DFT results

amorphous Ga-Zn oxide (Ga:Zn = 1:1), Zn atom (bonded to 4 O; 2.67 Å from the defect) at interstitial H (charge -1; as a hydroxyl; nearest metals Ga at 2.4 Å, Zn at 2.4 Å, Zn at 2.7 Å, Zn at 3.1 Å and Zn at 3.2 Å) | LAK on r2SCAN geometries (remark: such values missed their lab check; a learned potential made the glass; metals trap two of the electrons, and in HSE06 such forms are almost never as stable as charge +1; includes a lasting rearrangement of the glass) | zinc-67 quadrupolar coupling C_Q -23.7 MHz
amorphous In-Ga-Zn oxide (In:Ga:Zn = 3:1:2), Zn atom (bonded to 4 O; 3.44 Å from the defect) at an O vacancy (charge +2; the missing O was bonded to 2 In and 1 Ga; nearest metals In at 2.3 Å, In at 2.4 Å, Ga at 2.6 Å, Zn at 3.4 Å and Ga at 3.5 Å) | LAK on r2SCAN geometries (remark: such values missed their lab check; a learned potential made the glass) | zinc-67 quadrupolar coupling C_Q 24.0 MHz
amorphous In-Ga-Zn oxide (In:Ga:Zn = 2:1:1), Zn atom (bonded to 4 O; 2.83 Å from the defect) at interstitial H (charge -1; as H on metal; nearest metals Zn at 1.6 Å, In at 2.1 Å, Ga at 2.7 Å, Zn at 2.8 Å and In at 3.2 Å) | r²SCAN (remark: such values missed their lab check; a learned potential made the glass; usually not the lowest form at this charge; the sign means little, as η is near 1) | zinc-67 quadrupolar coupling C_Q -10.5 MHz | EFG asymmetry parameter η 0.92
a-InZnO (In:Zn = 1:5), Zn atom (bonded to 5 O at 1.99 to 2.21 Å), defect-free, quenched sample 1 | HSE06 on r2SCAN geometries (remark: such values missed their lab check; a learned potential made the glass; the sign means little, as η is near 1) | zinc-67 quadrupolar coupling C_Q -11.9 MHz
amorphous mixed oxide of indium, gallium and zinc in the atomic proportions 3:1:1, Zn atom (bonded to 4 O; 2.63 Å from the defect) at interstitial H (charge +1; as a hydroxyl; nearest metals Ga at 2.5 Å, Zn at 2.6 Å, In at 2.7 Å, In at 2.9 Å and In at 3.1 Å) | r²SCAN (remark: such values missed their lab check; a learned potential made the glass) | zinc-67 quadrupolar coupling C_Q -16.5 MHz | EFG asymmetry parameter η 0.65
a-InGaZnO4 (cooling rate 270 K/ps), Zn atom (bonded to 4 O at 1.92 to 2.02 Å), defect-free, quenched sample 8 | LAK on r2SCAN geometries (remark: such values missed their lab check; a learned potential made the glass) | zinc-67 quadrupolar coupling C_Q 17.5 MHz
amorphous In-Zn oxide (In:Zn = 1:3), Zn atom (bonded to 4 O; 3.07 Å from the defect) at an O vacancy holding one H (charge -1; as H on metal; the missing O was bonded to 3 In and 1 Zn; nearest metals In at 1.7 Å, Zn at 2.0 Å, Zn at 2.2 Å, Zn at 2.7 Å and Zn at 3.0 Å) | r²SCAN (remark: such values missed their lab check; a learned potential made the glass; it may ionize in a larger cell; metals trap two of the electrons, and in HSE06 such forms are almost never as stable as charge +1) | zinc-67 quadrupolar coupling C_Q 12.1 MHz | EFG asymmetry parameter η 0.44
amorphous mixed oxide of indium, gallium and zinc in the atomic proportions 1:1:2, Zn atom (bonded to 4 O; 3.62 Å from the defect) at an O vacancy holding one H (charge +1; as H on metal; the missing O was bonded to 2 Ga and 1 Zn; nearest metals Ga at 1.8 Å, Ga at 2.1 Å, Ga at 3.2 Å, Zn at 3.4 Å and Zn at 3.4 Å) | LAK on r2SCAN geometries (remark: such values missed their lab check; a learned potential made the glass; includes a lasting rearrangement of the glass) | zinc-67 quadrupolar coupling C_Q -15.5 MHz
amorphous In-Ga-Zn oxide (In:Ga:Zn = 1:1:4), Zn atom (bonded to 4 O at 1.90 to 2.07 Å), defect-free, quenched sample 3 | r2SCAN with semicore states (remark: such values missed their lab check; a learned potential made the glass; the sign means little, as η is near 1) | zinc-67 quadrupolar coupling C_Q -23.0 MHz
a-InZnO (In:Zn = 1:1), Zn atom (neighbours O at 1.82, 1.85 and 1.91 Å; nearest metal Zn at 2.94 Å; 3.29 Å from the defect) at an O vacancy (charge +2; the missing O was bonded to 3 In and 1 Zn; nearest metals Zn at 2.1 Å, In at 2.4 Å, In at 2.6 Å, In at 2.7 Å and Zn at 2.8 Å) | HSE06 on r2SCAN geometries (remark: such values missed their lab check; a learned potential made the glass) | zinc-67 quadrupolar coupling C_Q 56.1 MHz | EFG asymmetry parameter η 0.53
amorphous Ga-Zn oxide (Ga:Zn = 2:1), Zn atom (bonded to 4 O; 3.04 Å from the defect) at an O vacancy (charge +2; the missing O was bonded to 1 Ga and 2 Zn; nearest metals Ga at 1.9 Å, Zn at 2.9 Å, Ga at 2.9 Å, Zn at 3.0 Å and Zn at 3.1 Å) | HSE06 on r2SCAN geometries (remark: such values missed their lab check; a learned potential made the glass) | zinc-67 quadrupolar coupling C_Q 25.9 MHz
amorphous mixed oxide of indium, gallium and zinc in the atomic proportions 4:2:3, Zn atom (neighbours O at 1.84, 1.91, 2.02 and 2.18 Å; nearest metal In at 2.98 Å; 3.22 Å from the defect) at interstitial H (charge +1; as a hydroxyl; nearest metals In at 2.7 Å, Ga at 2.7 Å, In at 2.8 Å, In at 2.8 Å and Ga at 3.2 Å) | LAK on r2SCAN geometries (remark: such values missed their lab check; a learned potential made the glass) | zinc-67 quadrupolar coupling C_Q -33.6 MHz | EFG asymmetry parameter η 0.60
a-InZnO (In:Zn = 5:1), Zn atom (bonded to 4 O; 3.36 Å from the defect) at an O vacancy holding two H (charge +2; as one H on metal and a hydroxyl; the missing O was bonded to 3 In; nearest metals In at 2.1 Å, In at 2.1 Å, In at 2.3 Å, In at 3.4 Å and In at 3.6 Å) | r²SCAN (remark: such values missed their lab check; a learned potential made the glass; includes a lasting rearrangement of the glass) | zinc-67 quadrupolar coupling C_Q 13.0 MHz | EFG asymmetry parameter η 0.37
amorphous mixed oxide of indium, gallium and zinc in the atomic proportions 5:1:6, Zn atom (bonded to 4 O; 3.86 Å from the defect) at an O vacancy (charge +2; the missing O was bonded to 3 In and 1 Zn; nearest metals In at 2.4 Å, In at 2.5 Å, Zn at 2.7 Å, In at 2.9 Å and Zn at 3.1 Å) | r²SCAN (remark: such values missed their lab check; a learned potential made the glass) | zinc-67 quadrupolar coupling C_Q -12.9 MHz | EFG asymmetry parameter η 0.40
amorphous In-Ga-Zn oxide (In:Ga:Zn = 2:1:2), Zn atom (neighbours O at 1.93, 1.97, 2.04 and 2.04 Å; nearest metal Zn at 2.97 Å; 3.81 Å from the defect) at an O vacancy (charge +2; the missing O was bonded to 2 Ga and 1 Zn; nearest metals Zn at 2.1 Å, Ga at 2.3 Å, Ga at 2.8 Å, Zn at 3.1 Å and In at 3.1 Å) | HSE06 on r2SCAN geometries (remark: such values missed their lab check; a learned potential made the glass) | zinc-67 quadrupolar coupling C_Q -19.0 MHz | EFG asymmetry parameter η 0.30
amorphous In-Ga-Zn oxide (In:Ga:Zn = 2:1:3), Zn atom (bonded to 5 O; 2.60 Å from the defect) at an O vacancy holding two H (charge 0; as two H on metals; the missing O was bonded to 1 In, 1 Ga and 2 Zn; nearest metals Ga at 1.9 Å, Zn at 2.1 Å, Zn at 2.1 Å, In at 2.4 Å and Zn at 3.3 Å) | HSE06 on r2SCAN geometries (remark: such values missed their lab check; a learned potential made the glass) | zinc-67 quadrupolar coupling C_Q 31.7 MHz
amorphous mixed oxide of indium, gallium and zinc in the atomic proportions 1:3:2, Zn atom (bonded to 4 O at 1.92 to 2.03 Å), defect-free, quenched sample 2 | r²SCAN (remark: such values missed their lab check; a learned potential made the glass) | zinc-67 quadrupolar coupling C_Q 24.4 MHz | EFG asymmetry parameter η 0.21
a-GaZnO (Ga:Zn = 1:2), Zn atom (bonded to 4 O at 1.90 to 2.25 Å), defect-free, quenched sample 2 | HSE06 on r2SCAN geometries (remark: such values missed their lab check; a learned potential made the glass) | zinc-67 quadrupolar coupling C_Q -27.0 MHz
a-InZnO (In:Zn = 1:2), Zn atom (bonded to 4 O; 3.48 Å from the defect) at an O vacancy (charge 0; the missing O was bonded to 2 In and 2 Zn; nearest metals In at 2.0 Å, Zn at 2.0 Å, Zn at 2.1 Å, In at 2.4 Å and Zn at 3.4 Å) | LAK on r2SCAN geometries (remark: such values missed their lab check; a learned potential made the glass; it may ionize in a larger cell) | zinc-67 quadrupolar coupling C_Q 22.7 MHz